Calculated properties

When Cu4 Si2 Zr3 in P6̄2m (r2SCAN lattice parameters and atomic positions) is calculated with r2SCAN+SOC + Boltzmann transport with a constant mean free path (remark: the same calculation in r2SCAN missed its lab check; a component's sign depends on the scattering that is assumed), the normal Hall coefficient at 295 K (low field along a, negative for n-type conduction) is -9.07 ×10⁻¹⁰ m³/C, the initial slope dρ_H/dB of the ordinary Hall resistivity at 295 K for B ∥ c (negative if electron-like) is -2.28 ×10⁻¹⁰ m³/C and the directionally averaged low-field Hall coefficient R_0 at T = 295 K is -6.80 ×10⁻¹⁰ m³/C.